Relaxed structures from a DFT study of interstitial O near the interface of orthorhombic HfO2(100) on amorphous SiO2

They can include metastable forms and reference structures, such as a clean host or a free molecule. Learned potentials proposed many of the starting structures, and made any amorphous part.

A periodic cell (Hf50O175Si37, charge +2), relaxed in r2SCAN:
262
Lattice="11.2608 0 0 0.0512 11.2991 0 0 0 25.829" pbc="T T T"
O 11.165 10.228 0.02
O 6.708 1.08 0.13
O 2.868 6.008 0.149
O 4.928 7.644 0.202
O 9.271 1.909 0.302
O 0.337 6.754 0.318
O 7.234 8.832 0.262
O 4.846 4.128 0.433
O 2.46 10.915 0.365
Hf 2.415 1.838 0.924
Hf 9.078 4.109 0.944
Hf 1.085 4.948 0.931
Hf 3.553 9.285 1.061
Hf 11.259 8.574 1.163
Hf 6.809 10.685 1.226
Hf 5.887 2.782 1.349
Hf 4.62 5.878 1.263
Hf 10.434 0.607 1.415
Hf 8.202 7.375 1.392
O 8.759 10.689 1.742
O 4.231 1.578 1.776
O 10.873 3.68 1.838
O 6.553 6.175 1.875
O 1.862 8.411 1.879
O 0.96 1.083 2.437
O 7.684 3.312 2.422
O 2.033 3.385 2.432
O 5.339 10.043 2.39
O 9.906 7.895 2.541
O 8.865 5.581 2.575
O 4.168 7.873 2.639
O 6.479 1.005 2.716
O 3.243 5.559 2.657
O 11.011 10.182 2.656
O 0.736 6.096 2.947
O 7.495 8.599 3.01
O 3.035 10.656 3.014
O 9.779 1.602 3.116
O 5.309 3.958 3.054
Hf 4.609 0.498 3.579
Hf 0.277 2.829 3.591
Hf 7.041 5.083 3.63
Hf 2.427 7.286 3.589
Hf 9.248 9.653 3.683
Hf 5.646 8.544 3.947
Hf 1.276 10.825 3.949
Hf 7.93 1.801 3.999
Hf 3.435 4.044 3.997
Hf 10.277 6.272 3.995
O 3.5 1.94 4.464
O 10.31 4.21 4.514
O 5.818 6.481 4.501
O 1.255 8.733 4.489
O 8.071 11.039 4.527
O 0.528 1.269 5.005
O 9.54 8.069 5.043
O 5.062 10.306 5.019
O 7.282 3.548 5.056
O 2.75 5.793 5.109
O 1.684 3.519 5.215
O 8.435 5.801 5.211
O 3.935 8.041 5.241
O 10.678 10.331 5.225
O 6.157 1.289 5.311
O 4.66 4.231 5.735
O 0.176 6.495 5.728
O 6.92 8.775 5.707
O 2.472 11.02 5.719
O 9.132 2.012 5.756
Hf 2.317 1.771 6.243
Hf 4.565 6.31 6.249
Hf 0.083 8.589 6.219
Hf 9.083 4.063 6.258
Hf 6.836 10.842 6.254
Hf 10.339 0.618 6.557
Hf 5.848 2.859 6.641
Hf 1.367 5.096 6.623
Hf 8.096 7.39 6.578
Hf 3.67 9.626 6.589
O 1.94 8.502 7.106
O 4.118 1.73 7.219
O 10.908 3.932 7.156
O 6.389 6.213 7.178
O 8.647 10.784 7.159
O 0.837 1.122 7.562
O 9.874 7.922 7.626
O 7.618 3.418 7.707
O 3.152 5.619 7.683
O 5.419 10.187 7.679
O 8.773 5.645 7.827
O 4.317 7.898 7.847
O 11.012 10.156 7.761
O 6.506 1.137 7.947
O 2 3.355 7.925
O 0.774 6.209 8.339
O 9.754 1.713 8.423
O 5.249 3.956 8.442
O 7.518 8.506 8.369
O 3.089 10.76 8.369
Hf 2.495 7.401 8.803
Hf 9.214 9.699 8.826
Hf 4.736 0.61 8.934
Hf 0.187 2.861 8.903
Hf 6.958 5.187 8.885
Hf 1.219 10.789 9.077
Hf 10.195 6.408 9.151
Hf 7.914 1.89 9.295
Hf 3.419 3.989 9.303
Hf 5.692 8.653 9.305
O 1.196 8.713 9.598
O 10.299 4.325 9.825
O 8.233 11.178 9.95
O 3.561 1.951 10.018
O 5.833 6.575 9.955
O 0.673 1.226 10.06
O 2.7 5.797 10.24
O 9.614 8.158 10.221
O 5.087 10.389 10.316
O 10.688 10.354 10.302
O 7.283 3.676 10.367
O 8.4 5.972 10.378
O 3.835 8.145 10.415
O 6.168 1.409 10.575
O 1.608 3.517 10.63
O 11.289 6.548 11.02
O 6.983 8.881 11.011
O 2.192 10.786 11.05
O 9.108 2.165 11.127
O 4.686 4.336 11.061
Hf 9.011 4.218 11.424
Hf 4.326 6.351 11.359
Hf 0.223 8.663 11.398
Hf 2.157 1.53 11.483
Hf 9.946 0.376 11.636
Hf 6.746 10.903 11.648
Hf 1.196 5.215 11.834
Hf 8.336 7.588 11.792
Hf 5.856 2.946 12.033
O 1.926 8.244 12.241
Hf 3.417 9.567 12.163
O 10.777 3.974 12.534
O 0.261 1.454 12.556
O 8.474 10.951 12.576
O 2.991 5.752 12.828
O 8.568 5.784 12.84
O 3.486 0.741 12.855
O 4.763 7.68 12.867
O 9.952 8.122 12.871
O 11.022 10.271 12.886
O 6.08 1.185 13.082
O 7.406 3.709 13.141
O 5.283 10.231 13.114
O 1.856 3.201 13.259
Si 0.235 2.816 13.403
O 4.455 3.246 13.492
O 7.335 8.118 13.533
Si 4.812 0.395 13.762
O 0.781 5.818 13.791
Si 5.963 7.473 13.909
Si 7.648 5.099 13.998
Si 10.389 9.248 13.99
O 6.195 5.863 14.115
O 2.889 9.752 14.138
Si 2.274 6.008 14.31
Si 3.132 3.39 14.367
O 10.92 2.591 14.842
O 0.421 8.674 14.765
Si 1.974 8.914 15.134
O 9.263 9.592 15.094
O 2.891 4.782 15.159
O 2.59 7.361 15.163
O 4.766 0.604 15.375
O 2.819 2.221 15.439
O 8.424 5.1 15.394
O 5.328 8.114 15.439
O 0.399 0.243 15.956
O 4.524 7.276 15.977
Si 10.994 1.691 16.19
Si 4.085 1.751 16.338
O 4.997 3.112 16.441
O 9.494 7.331 16.35
O 9.452 1.453 16.613
Si 9.303 5.753 16.622
Si 9.24 8.921 16.596
O 1.901 9.499 16.649
O 10.66 4.902 16.849
Si 0.647 10.416 17.134
O 7.446 3.058 17.186
O 0.513 2.594 17.279
O 7.809 9.142 17.377
O 10.515 9.583 17.365
Si 5.992 3.576 17.641
O 3.687 1.332 17.849
Si 8.603 2.137 17.81
Si 10.974 3.797 18.023
O 6.056 5.165 18.001
O 8.588 5.571 18.037
O 1.003 11.225 18.483
O 9.636 3.086 18.633
O 7.9 0.98 18.675
Si 7.067 8.913 18.849
Si 7.275 5.797 18.919
O 5.52 2.79 18.964
O 5.455 9.091 19.136
O 0.584 4.412 19.203
O 7.248 7.364 19.212
Si 4.255 1.845 19.305
O 1.252 6.935 19.642
O 9.996 0.037 19.857
Si 8.408 0.092 19.927
O 7.823 9.911 19.868
Si 0.325 10.946 19.931
O 4.781 0.576 20.126
O 0.476 9.37 20.141
O 3.26 2.642 20.325
O 7.402 5.034 20.323
Si 1.115 5.455 20.288
O 3.055 8.767 20.35
Si 1.531 8.246 20.559
Si 4.666 8.803 20.556
O 2.579 5.073 20.823
O 0.946 0.495 21.109
O 5.035 4.355 21.137
O 8.007 0.845 21.273
O 5.156 7.438 21.286
Si 3.524 3.9 21.355
Si 6.54 4.602 21.62
O 0.154 5.519 21.597
Si 4.698 0.19 21.702
O 5.049 9.914 21.676
O 1.12 7.9 22.092
O 7.198 3.25 22.184
O 3.254 0.47 22.308
Si 7.244 1.662 22.401
Si 1.681 0.677 22.519
O 5.759 1.049 22.565
O 6.471 5.758 22.758
Si 0.451 6.585 22.788
Si 5.444 7.013 22.828
O 3.345 3.686 22.962
O 1.377 2.141 23.141
O 4.066 6.685 23.601
O 10.354 6.746 23.647
O 1.25 10.881 23.628
O 6.165 8.197 23.701
O 8.112 1.442 23.756
O 1.596 6.148 23.835
Si 2.513 2.86 24.084
Si 2.801 6.927 24.61
O 3.335 1.758 24.925
O 2.621 8.454 25.134
Si 7.908 1.931 25.249
Si 10.142 6.423 25.232
Si 5.869 8.668 25.199
Si 1.153 11.064 25.211
O 1.88 3.575 25.463
O 10.634 4.769 25.494
O 7.408 3.426 25.623
O 5.197 10.094 25.591
O 0.598 1.233 25.744
O 8.598 5.88 25.798
O 9.645 7.973 25.824

A periodic cell (Hf50O175Si37, charge +1, net moment 1 μB), relaxed in r2SCAN:
262
Lattice="11.2608 0 0 0.0512 11.2991 0 0 0 25.829" pbc="T T T"
O 11.158 10.229 0.018
O 6.702 1.079 0.129
O 2.86 6.011 0.159
O 4.919 7.644 0.201
O 9.264 1.906 0.296
O 0.327 6.753 0.32
O 7.226 8.831 0.264
O 4.84 4.127 0.434
O 2.45 10.914 0.366
Hf 2.414 1.839 0.916
Hf 9.073 4.109 0.943
Hf 1.079 4.945 0.926
Hf 3.539 9.28 1.056
Hf 11.253 8.575 1.162
Hf 6.805 10.685 1.229
Hf 4.613 5.876 1.264
Hf 10.429 0.609 1.417
Hf 5.881 2.783 1.352
Hf 8.197 7.375 1.394
O 8.755 10.689 1.739
O 4.228 1.576 1.772
O 10.867 3.676 1.833
O 6.548 6.174 1.873
O 1.852 8.41 1.885
O 0.957 1.083 2.436
O 7.682 3.31 2.42
O 2.029 3.388 2.425
O 5.336 10.042 2.392
O 9.904 7.893 2.54
O 8.862 5.581 2.572
O 4.161 7.875 2.635
O 6.474 1.006 2.714
O 3.249 5.56 2.667
O 11.006 10.184 2.655
O 0.735 6.091 2.947
O 7.492 8.598 3.007
O 3.03 10.656 3.013
O 9.775 1.602 3.113
O 5.307 3.953 3.055
Hf 4.604 0.496 3.58
Hf 0.276 2.829 3.59
Hf 7.038 5.082 3.632
Hf 2.424 7.285 3.593
Hf 9.246 9.651 3.687
Hf 5.641 8.544 3.947
Hf 7.926 1.799 4.002
Hf 3.432 4.043 4.002
Hf 10.277 6.269 3.997
Hf 1.272 10.825 3.952
O 3.495 1.94 4.459
O 10.306 4.207 4.509
O 5.814 6.48 4.497
O 1.251 8.733 4.489
O 8.067 11.038 4.522
O 0.523 1.27 5.003
O 9.538 8.067 5.041
O 5.057 10.305 5.016
O 7.279 3.547 5.053
O 2.746 5.793 5.113
O 1.681 3.519 5.211
O 8.433 5.798 5.206
O 3.931 8.04 5.235
O 10.676 10.329 5.226
O 6.156 1.287 5.309
O 4.657 4.23 5.733
O 0.174 6.492 5.726
O 6.917 8.774 5.699
O 2.469 11.019 5.715
O 9.129 2.008 5.753
Hf 2.313 1.772 6.247
Hf 0.082 8.588 6.226
Hf 9.081 4.061 6.262
Hf 4.561 6.311 6.254
Hf 6.832 10.841 6.257
Hf 10.336 0.617 6.564
Hf 5.844 2.858 6.646
Hf 1.366 5.096 6.631
Hf 8.093 7.389 6.58
Hf 3.665 9.624 6.592
O 10.909 3.928 7.149
O 1.938 8.499 7.105
O 4.118 1.723 7.208
O 6.387 6.207 7.172
O 8.645 10.779 7.153
O 0.839 1.118 7.562
O 9.873 7.916 7.62
O 7.617 3.414 7.702
O 3.153 5.617 7.686
O 5.415 10.185 7.671
O 8.768 5.642 7.82
O 4.317 7.894 7.835
O 11.008 10.154 7.763
O 6.504 1.134 7.944
O 2.002 3.354 7.919
O 0.774 6.203 8.339
O 9.753 1.711 8.414
O 5.245 3.949 8.439
O 7.515 8.5 8.353
O 3.086 10.757 8.365
Hf 2.502 7.397 8.815
Hf 9.209 9.693 8.831
Hf 4.735 0.608 8.937
Hf 0.192 2.859 8.907
Hf 6.955 5.184 8.89
Hf 1.22 10.78 9.088
Hf 10.192 6.4 9.154
Hf 7.915 1.886 9.298
Hf 3.416 3.994 9.318
Hf 5.691 8.648 9.311
O 1.19 8.708 9.594
O 10.288 4.315 9.807
O 8.232 11.178 9.938
O 3.556 1.947 10.01
O 5.835 6.571 9.957
O 0.664 1.22 10.061
O 2.706 5.799 10.247
O 9.611 8.151 10.21
O 10.683 10.346 10.302
O 5.096 10.389 10.299
O 7.281 3.67 10.358
O 8.395 5.963 10.37
O 3.835 8.135 10.398
O 6.164 1.408 10.575
O 1.606 3.514 10.618
O 11.274 6.534 11.015
O 6.994 8.891 10.983
O 9.108 2.158 11.118
O 4.68 4.332 11.059
O 2.196 10.781 11.052
Hf 9.011 4.213 11.422
Hf 4.331 6.36 11.387
Hf 0.212 8.648 11.4
Hf 2.157 1.521 11.484
Hf 9.95 0.371 11.637
Hf 6.739 10.899 11.647
Hf 1.203 5.221 11.848
Hf 8.326 7.579 11.802
Hf 5.852 2.95 12.038
O 1.914 8.209 12.22
Hf 3.402 9.544 12.207
O 10.777 3.958 12.512
O 0.263 1.446 12.559
O 8.468 10.957 12.568
O 3.001 5.749 12.837
O 8.59 5.772 12.832
O 4.742 7.742 12.845
O 3.489 0.769 12.857
O 9.944 8.121 12.869
O 11.016 10.262 12.882
O 6.087 1.194 13.085
O 7.414 3.705 13.122
O 5.277 10.249 13.111
O 1.86 3.196 13.244
Si 0.239 2.815 13.394
O 4.46 3.25 13.503
O 7.317 8.089 13.487
Si 4.813 0.411 13.761
O 0.785 5.792 13.774
Si 5.924 7.503 13.934
Si 7.611 5.119 13.961
O 6.145 5.856 13.956
Si 10.389 9.243 13.997
O 2.822 9.773 14.115
Si 2.268 6.033 14.325
Si 3.126 3.401 14.364
O 10.923 2.598 14.835
O 0.406 8.674 14.78
O 2.6 7.359 15.147
Si 1.981 8.866 15.135
O 9.252 9.593 15.092
O 2.872 4.78 15.159
O 4.763 0.615 15.374
O 2.81 2.225 15.432
O 8.347 5.136 15.382
O 5.366 8.052 15.432
O 0.407 0.26 15.958
Si 10.992 1.701 16.185
Si 4.07 1.754 16.335
O 6.185 7.469 16.328
O 9.475 7.341 16.372
O 4.978 3.114 16.463
O 9.447 1.463 16.602
Si 9.242 5.766 16.608
Si 9.244 8.937 16.6
O 1.911 9.499 16.64
O 10.595 4.894 16.824
Si 0.665 10.416 17.119
O 7.429 3.052 17.186
O 0.497 2.614 17.278
O 7.852 9.212 17.423
O 10.532 9.59 17.354
Si 5.978 3.563 17.662
O 3.666 1.324 17.844
Si 8.591 2.132 17.801
Si 10.936 3.812 18.008
O 8.547 5.563 18.032
O 6.022 5.138 18.06
O 1.007 11.221 18.481
O 9.616 3.082 18.635
O 7.896 0.967 18.663
Si 7.059 8.922 18.849
Si 7.25 5.806 18.93
O 5.523 2.744 18.974
O 0.541 4.442 19.186
O 7.251 7.375 19.22
O 5.447 9.097 19.15
Si 4.24 1.821 19.3
O 1.25 6.941 19.65
O 9.987 0.024 19.85
Si 8.398 0.089 19.924
O 7.789 9.919 19.902
Si 0.319 10.945 19.921
O 4.745 0.542 20.12
O 0.471 9.372 20.151
O 3.257 2.627 20.324
O 7.4 5.059 20.346
Si 1.099 5.457 20.282
O 3.05 8.771 20.365
Si 1.527 8.25 20.567
Si 4.663 8.803 20.562
O 2.559 5.052 20.809
O 0.932 0.499 21.105
O 5.024 4.359 21.128
O 8.014 0.873 21.26
Si 3.516 3.891 21.347
O 5.146 7.433 21.293
Si 6.526 4.609 21.625
O 0.148 5.522 21.6
Si 4.682 0.179 21.701
O 5.039 9.906 21.697
O 1.114 7.901 22.1
O 7.181 3.257 22.193
O 3.24 0.465 22.312
Si 7.235 1.667 22.393
Si 1.667 0.68 22.514
O 5.75 1.05 22.544
O 6.446 5.752 22.775
Si 0.445 6.586 22.793
Si 5.427 7.014 22.836
O 3.341 3.681 22.956
O 1.367 2.146 23.133
O 4.049 6.691 23.608
O 10.346 6.747 23.648
O 1.234 10.887 23.625
O 6.157 8.196 23.705
O 8.096 1.44 23.752
O 1.586 6.15 23.844
Si 2.507 2.857 24.081
Si 2.788 6.934 24.624
O 3.32 1.75 24.917
O 2.61 8.462 25.136
Si 7.899 1.93 25.246
Si 10.134 6.424 25.235
Si 5.861 8.668 25.202
Si 1.145 11.066 25.21
O 1.876 3.576 25.457
O 10.626 4.769 25.491
O 7.402 3.425 25.621
O 5.192 10.095 25.592
O 0.59 1.235 25.744
O 8.591 5.881 25.797
O 9.637 7.975 25.824

A periodic cell (Hf50O175Si37, charge +2, net moment 2 μB), relaxed in r2SCAN:
262
Lattice="11.2608 0 0 0.0512 11.2991 0 0 0 25.829" pbc="T T T"
O 11.153 10.231 0.016
O 6.702 1.08 0.125
O 2.856 6.003 0.129
O 4.878 7.669 0.212
O 9.263 1.911 0.301
O 0.328 6.75 0.306
O 7.207 8.835 0.265
O 4.841 4.148 0.43
O 2.448 10.903 0.356
Hf 2.413 1.842 0.92
Hf 9.064 4.112 0.94
Hf 1.061 4.936 0.931
Hf 11.258 8.573 1.153
Hf 3.581 9.361 1.163
Hf 6.815 10.695 1.228
Hf 5.875 2.791 1.343
Hf 4.613 5.896 1.264
Hf 10.432 0.612 1.413
Hf 8.196 7.382 1.388
O 8.758 10.693 1.735
O 4.228 1.577 1.777
O 10.86 3.678 1.835
O 1.879 8.406 1.844
O 6.541 6.189 1.873
O 0.962 1.082 2.437
O 7.675 3.313 2.417
O 2.021 3.39 2.426
O 5.333 10.046 2.389
O 9.903 7.898 2.533
O 3.232 5.563 2.644
O 8.854 5.586 2.57
O 11.012 10.182 2.647
O 6.475 1.006 2.712
O 4.165 7.878 2.665
O 0.728 6.102 2.936
O 5.302 3.962 3.048
O 7.493 8.61 3.004
O 3.038 10.644 2.99
O 9.776 1.602 3.113
Hf 4.62 0.512 3.594
Hf 0.271 2.832 3.594
Hf 7.037 5.085 3.63
Hf 2.419 7.28 3.596
Hf 9.249 9.656 3.682
Hf 7.93 1.804 4
Hf 3.429 4.048 3.992
Hf 10.27 6.275 3.993
Hf 5.654 8.539 3.964
Hf 1.269 10.832 3.95
O 3.49 1.944 4.451
O 10.304 4.213 4.508
O 5.819 6.483 4.503
O 1.253 8.738 4.471
O 8.068 11.043 4.52
O 0.522 1.273 5.001
O 9.536 8.072 5.036
O 5.059 10.306 5.012
O 7.276 3.551 5.051
O 2.746 5.795 5.099
O 1.679 3.522 5.209
O 8.433 5.802 5.207
O 3.934 8.04 5.248
O 10.683 10.334 5.217
O 6.143 1.291 5.297
O 4.653 4.232 5.727
O 0.179 6.5 5.715
O 6.92 8.779 5.705
O 2.476 11.024 5.7
O 9.126 2.013 5.751
Hf 2.311 1.776 6.245
Hf 0.08 8.592 6.22
Hf 9.076 4.065 6.262
Hf 4.56 6.31 6.258
Hf 6.831 10.848 6.257
Hf 10.334 0.621 6.561
Hf 5.841 2.864 6.643
Hf 1.361 5.098 6.624
Hf 8.093 7.391 6.583
Hf 3.665 9.627 6.591
O 10.904 3.935 7.149
O 1.934 8.505 7.097
O 8.644 10.783 7.149
O 4.115 1.729 7.207
O 6.385 6.213 7.175
O 0.836 1.121 7.556
O 9.874 7.92 7.617
O 7.613 3.419 7.702
O 3.145 5.622 7.676
O 5.414 10.188 7.67
O 8.765 5.646 7.822
O 4.312 7.898 7.842
O 11.006 10.159 7.757
O 6.503 1.138 7.935
O 1.996 3.357 7.917
O 0.768 6.209 8.331
O 9.75 1.714 8.413
O 5.241 3.957 8.434
O 7.515 8.504 8.359
O 3.083 10.762 8.361
Hf 2.493 7.404 8.807
Hf 9.209 9.7 8.827
Hf 4.733 0.611 8.933
Hf 0.186 2.864 8.906
Hf 6.951 5.188 8.891
Hf 1.216 10.787 9.082
Hf 10.192 6.403 9.152
Hf 7.911 1.89 9.296
Hf 3.41 3.992 9.311
Hf 5.688 8.652 9.308
O 1.186 8.713 9.589
O 10.286 4.319 9.816
O 8.226 11.179 9.937
O 3.554 1.951 10.009
O 5.831 6.576 9.957
O 0.665 1.227 10.055
O 2.693 5.801 10.234
O 9.61 8.155 10.207
O 5.091 10.392 10.3
O 10.68 10.352 10.299
O 7.276 3.676 10.363
O 8.396 5.968 10.374
O 3.831 8.145 10.401
O 6.16 1.411 10.566
O 1.603 3.517 10.622
O 11.274 6.54 11.014
O 6.985 8.886 10.993
O 2.183 10.787 11.048
O 9.099 2.162 11.123
O 4.678 4.341 11.053
Hf 9.005 4.216 11.426
Hf 4.31 6.361 11.366
Hf 0.215 8.656 11.398
Hf 2.151 1.53 11.483
Hf 9.944 0.373 11.638
Hf 6.737 10.903 11.644
Hf 8.334 7.586 11.784
Hf 1.191 5.22 11.851
Hf 5.844 2.95 12.032
O 1.919 8.22 12.217
Hf 3.392 9.569 12.194
O 10.765 3.963 12.527
O 0.257 1.45 12.552
O 8.465 10.953 12.567
O 3.487 0.749 12.847
O 2.995 5.748 12.826
O 8.557 5.785 12.839
O 4.752 7.71 12.861
O 9.945 8.121 12.863
O 11.015 10.264 12.882
O 6.08 1.19 13.076
O 7.384 3.721 13.14
O 5.278 10.237 13.115
O 1.852 3.194 13.249
Si 0.231 2.813 13.399
O 4.449 3.248 13.489
O 7.332 8.12 13.501
Si 4.811 0.404 13.759
O 0.785 5.8 13.778
Si 5.954 7.499 13.897
Si 7.627 5.112 13.997
Si 10.391 9.24 13.994
O 6.178 5.889 14.114
O 2.829 9.774 14.116
Si 2.272 6.034 14.32
Si 3.123 3.4 14.363
O 10.919 2.579 14.837
O 0.409 8.659 14.769
O 2.629 7.362 15.135
Si 1.98 8.862 15.125
O 9.257 9.583 15.093
O 2.881 4.783 15.153
O 4.764 0.609 15.372
O 2.818 2.226 15.434
O 8.395 5.106 15.398
O 5.396 8.191 15.426
O 0.409 0.232 15.955
Si 10.999 1.676 16.184
Si 4.08 1.755 16.335
O 9.476 7.325 16.361
O 4.998 3.11 16.457
O 5.595 7.494 16.472
O 9.457 1.438 16.608
Si 9.287 5.746 16.623
Si 9.245 8.92 16.598
O 1.908 9.473 16.639
O 10.642 4.886 16.834
Si 0.664 10.394 17.122
O 7.45 3.042 17.188
O 0.516 2.584 17.271
O 7.824 9.159 17.393
O 10.525 9.573 17.363
Si 5.998 3.555 17.657
O 3.678 1.33 17.846
Si 8.61 2.12 17.805
Si 10.971 3.788 18.008
O 6.061 5.136 18.044
O 8.589 5.556 18.049
O 1.018 11.196 18.481
O 9.641 3.071 18.63
O 7.91 0.961 18.671
Si 7.282 5.789 18.936
Si 7.08 8.913 18.858
O 5.532 2.754 18.975
O 5.467 9.1 19.147
O 0.588 4.412 19.179
O 7.251 7.361 19.209
Si 4.25 1.829 19.303
O 1.261 6.933 19.641
O 10.008 0.03 19.86
Si 8.42 0.086 19.93
O 7.832 9.904 19.89
Si 0.337 10.937 19.928
O 4.754 0.55 20.124
O 0.482 9.365 20.175
O 3.268 2.637 20.328
Si 1.106 5.448 20.274
O 7.416 5.051 20.355
O 3.063 8.759 20.359
Si 1.54 8.236 20.567
Si 4.674 8.805 20.558
O 2.555 5.058 20.842
O 0.958 0.501 21.1
O 5.03 4.373 21.128
O 8.018 0.857 21.267
O 5.17 7.437 21.284
Si 3.525 3.896 21.355
Si 6.533 4.607 21.63
O 0.118 5.516 21.566
Si 4.693 0.182 21.704
O 5.049 9.907 21.69
O 1.139 7.868 22.102
O 7.181 3.251 22.196
O 3.255 0.461 22.324
Si 7.243 1.662 22.395
Si 1.681 0.68 22.514
O 5.76 1.044 22.554
O 6.452 5.754 22.781
Si 0.432 6.557 22.77
Si 5.439 7.018 22.827
O 3.363 3.679 22.966
O 1.383 2.145 23.138
O 4.039 6.701 23.576
O 10.346 6.739 23.64
O 1.24 10.885 23.624
O 6.137 8.2 23.718
O 8.108 1.44 23.753
O 1.573 6.075 23.808
Si 2.52 2.858 24.085
Si 2.766 6.874 24.573
O 3.332 1.755 24.93
O 2.529 8.404 25.117
Si 7.902 1.932 25.244
Si 10.13 6.423 25.227
Si 5.834 8.677 25.212
Si 1.141 11.068 25.207
O 1.88 3.578 25.463
O 10.617 4.766 25.491
O 7.397 3.426 25.618
O 5.165 10.105 25.606
O 0.593 1.237 25.744
O 8.586 5.886 25.794
O 9.638 7.977 25.817
